At the GGA-PBE level, AgGdPb (P63/mmc) (remark: doubtful) shows a density of states within about 0.2 eV of the Fermi energy of 0.713 states/eV per atom and a degree of spin polarisation around EF of -41.47 %.
According to r²SCAN, Ga2ScZr (Pmmm) has a density of states within about 0.2 eV of the Fermi energy of 0.738 states/eV per atom and a mean Fermi velocity ⟨vF⟩ of 3.731 10⁵ m/s.
At the GGA-PBE level, Ti3Nb3C4 (P-3m1) (at 5 GPa) shows a density of states within about 0.2 eV of the Fermi energy of 0.443 states/eV per atom.
At the GGA-PBEsol level, PtSi4Ti (F222) (under an applied pressure of 20 GPa) shows a density of states within about 0.2 eV of the Fermi energy of 0.549 states/eV per atom.
At the RPBE level, a sheet of VPbPCl (remark: doubtful) shows a density of states within about 0.2 eV of the Fermi energy of 0.342 states/eV per atom.
According to GGA-PBE, Mg2ScTa (Pmm2) (+2.4% biaxial strain in the (001) plane, other dimensions held) has a density of states within about 0.2 eV of the Fermi energy of 0.974 states/eV per atom.
According to MS2, CuLuSn (P63mc) has a density of states within about 0.2 eV of the Fermi energy of 0.153 states/eV per atom.
At the GGA-PBEsol level, INbP (P3m1) shows a density of states within about 0.2 eV of the Fermi energy of 1.018 states/eV per atom and a mean Fermi velocity ⟨vF⟩ of 2.964 10⁵ m/s.
At the revTPSS level, Cu5Pt3 (P2/m) shows a density of states within about 0.2 eV of the Fermi energy of 0.541 states/eV per atom.
At the LAK level, MoN2W (P-3m1) shows a density of states within about 0.2 eV of the Fermi energy of 0.435 states/eV per atom and a mean Fermi velocity ⟨vF⟩ of 7.443 10⁵ m/s.
At the GGA-PBE level, NbO6SnSr2 (P4/mmm) shows a density of states within about 0.2 eV of the Fermi energy of 0.286 states/eV per atom, a Hill shear modulus of 72.31 GPa, a Young's modulus E in the Hill approximation of 165.5 GPa, a C11 of 207.2 GPa, a C12 of -9.91 GPa and a C13 of 22.59 GPa.
At the r²SCAN level, NbS3TeTi (P3m1) (at the lattice parameters of TiReS3Te) shows a density of states within about 0.2 eV of the Fermi energy of 0.648 states/eV per atom.
According to r²SCAN, Al2PSb (P4/mmm) has a density of states within about 0.2 eV of the Fermi energy of 0.477 states/eV per atom and a mean Fermi velocity ⟨vF⟩ of 5.899 10⁵ m/s.
According to SCC-DFTB (tight binding), 4H-Ag (P63/mmc) has a density of states within about 0.2 eV of the Fermi energy of 0.345 states/eV per atom and a mean Fermi velocity ⟨vF⟩ of 11.29 10⁵ m/s.
According to GGA-PBE, HfTi4N5 (I4/m) (+2% uniaxial strain along [001]) has a density of states within about 0.2 eV of the Fermi energy of 0.437 states/eV per atom, an E_strain of 5.974 meV atom⁻¹ and an applied uniaxial stress (σ > 0 for tension) of 9.619 GPa.
At the vdW-DF-C09 level, rutile vanadium dioxide (P42/mnm) shows a density of states within about 0.2 eV of the Fermi energy of 0.506 states/eV per atom, a degree of spin polarisation around EF of 92.27 % and a maximum site-projected spin moment of 1.004 μB.